DFT results

We ran DFT (r2SCAN) on L10 PtZn and found that its DOS within ~0.2 eV of E_F is 0.216 states/eV per atom. We ran DFT-PBEsol on In3 Ni2 in P-3m1 (under an applied pressure of 16 GPa) and found that its DOS within ~0.2 eV of E_F is 0.296 states/eV per atom.